Simulation summary

According to r2SCAN on HSE06 geometries, a nearest-neighbor Ag(Zn)–S(O) pair in wurtzite zinc monoxide (charge 0, spin 1/2, about C3v symmetry, nucleus: Zn with 4 O at 1.97 to 2.02 Å, 4.69 Å from the atom with the most spin) has a quadrupole coupling eQVzz/h of ⁶⁷Zn of 6.73 MHz and a net spin on the atom (in its Voronoi cell) of 0.005 electrons.
According to hybrid DFT (HSE06), a nearest-neighbor Mn(Ga)–Zn(Ga) pair in hexagonal gallium mononitride (charge -1, spin 2, about Cs symmetry, nucleus: Zn with 4 N at 2.02 to 2.09 Å, part of the defect, 3.11 Å from the atom with the most spin) has a quadrupole coupling eQVzz/h of ⁶⁷Zn of 9.63 MHz, a field-gradient asymmetry η of 0.50, a net spin on the atom (in its Voronoi cell) of 0.000 electrons, a net s spin on the atom (in its PAW sphere) of 0.002 electrons and a net d spin on the atom (in its PAW sphere) of -0.003 electrons.
According to PBEsol on HSE06 geometries, a nearest-neighbor Hf(Al)–Zn(Al) pair in wurtzite aluminium nitride (charge -1, spin 1/2, about Cs symmetry, nucleus: Zn with 4 N at 2.00 to 2.05 Å, part of the defect, 3.05 Å from the atom with the most spin) (remark: the sign means little, as η is near 1) has a quadrupole coupling eQVzz/h of ⁶⁷Zn of -8.21 MHz.